Simulation summary

stishovite (SiO2), (001) surface, slab thickness = 4.0 Å
functional: DFT (r2SCAN)
VBM depth below vacuum: 7.25 eV
measured: SiO2 (amorphous): ionisation energy = 9.4 eV

KInS2 [I-42d], (110) surface, slab thickness = 5.1 Å
functional: DFT-PBE
VBM depth below vacuum: 5.13 eV

InGaAlAs3 [P3m1], (11-20) surface, slab thickness = 4.1 Å
functional: revTPSS
VBM depth below vacuum: 5.35 eV

AlH3 [R-3c], (11-20) surface, slab thickness = 11.0 Å
functional: DFT-PBE
VBM depth below vacuum: 6.58 eV

rock-salt ZnO [Fm-3m], (001) surface, 8.5 Å film
functional: DFT-PBEsol
VBM depth below vacuum: 5.19 eV
measured: ZnO (P63mc): ionisation energy = 7.82 eV (photothreshold)

SnGe2 [C2/m], (100) surface, 6.3-Å-thick slab passivated with hydrogen
functional: PBE+D3(BJ)
VBM depth below vacuum: 4.72 eV

Zr2S2SeTe [Pm], sheet, N = 3 layers
functional: r²SCAN+D3(BJ)-ATM
VBM depth below vacuum: 5.30 eV

Pt3Se4S2 [R3], sheet, 1-layer
functional: DFT (LDA)
remark: doubtful
VBM depth below vacuum: 5.85 eV

anatase-type SnO2 [I41/amd], (110) surface, slab thickness = 5.7 Å
functional: DFT-PBEsol
VBM depth below vacuum: 7.24 eV
measured: SnO2 (P42/mnm): ionisation energy = 7.9 eV (valence band maximum relative to vacuum)

zinc-blende CdSe [F-43m], (110) surface, slab thickness = 8.7 Å
functional: DFT-PBE
VBM depth below vacuum: 5.72 eV
measured: CdSe (phase not stated): ionisation energy = 6.62 eV (single crystal, (110) face, 1x1 surface)

GeSSe, sheet
functional: DFT (r2SCAN)
remark: doubtful
VBM depth below vacuum: 6.34 eV

Cs2PdF6 [Fm-3m], (110) surface, slab thickness = 9.5 Å
functional: DFT-PBEsol
VBM depth below vacuum: 7.14 eV

Mg2SnZnO4 [I4mm], (110) surface, slab thickness = 6.5 Å
functional: DFT-PBEsol
VBM depth below vacuum: 4.50 eV

HfZrO4 [Pc], (010) surface, slab thickness = 15.1 Å
functional: DFT-PBEsol
VBM depth below vacuum: 7.10 eV

β-KBiS2, (11-20) surface, slab thickness = 6.1 Å
functional: PBE0@PBE
VBM depth below vacuum: 4.97 eV

beta-ThCl4, (110) surface, slab thickness = 11.9 Å
functional: DFT-PBEsol
VBM depth below vacuum: 8.15 eV

CdZnSe2 [P3m1], (11-20) surface, 4.1 Å film
functional: rev-vdW-DF2
VBM depth below vacuum: 6.13 eV

Ge3Si3P4As2, sheet
functional: DFT (r2SCAN)
remark: doubtful
VBM depth below vacuum: 5.75 eV

PtSeTe [P3m1], (11-20) surface, slab thickness = 3.9 Å
functional: DFT-PBEsol
VBM depth below vacuum: 4.36 eV

Al2PSb [R3m], (11-20) surface, slab thickness = 4.1 Å
functional: DFT (r2SCAN)
VBM depth below vacuum: 5.77 eV

tetragonal ZrO2, (100) surface, slab thickness = 3.6 Å
functional: DFT-PBEsol
VBM depth below vacuum: 6.31 eV

antifluorite K2PtCl6, (111) surface, slab thickness = 11.5 Å
functional: DFT-PBE
VBM depth below vacuum: 6.70 eV

Sr2PbO4-type Cd2SnO4, (010) surface, slab thickness = 10.0 Å
functional: DFT (LDA)
VBM depth below vacuum: 6.23 eV

TiO2-B, (100) surface, slab thickness = 17.6 Å
functional: DFT-PBE
VBM depth below vacuum: 7.45 eV
measured: TiO2 (phase not stated): ionisation energy = 7.3 eV